At the PET-OMAD-S (machine-learned potential) level, the scandium yttrium aluminum nitride Sc3YAl2N6 (#164) (remark: without LO-TO splitting) shows a highest phonon wavenumber at q = 0 (without LO–TO splitting) of 676 1/cm.
According to GGA-PBEsol, intermetallic Ag4Co (#87) has a lowest zone-centre optic mode frequency (negative when imaginary) of 94.65 1/cm.
According to r²SCAN, the mercury cadmium zinc telluride HgCd3ZnTe5 (#160) has a harmonic mean of the directional hole effective masses of 0.164 m₀.
According to r²SCAN, Al3 B4 N7 (#160) has a lattice parameter along the a axis of 2.810 Å, a c of 48.25 Å, a density of 3.356 g/cc, a mean nearest-neighbour (NN) spacing of 1.619 Å, a shortest Al nearest-neighbour distance of 1.786 Å and a distance from aluminum to the furthest atom in its first coordination sphere of 1.873 Å.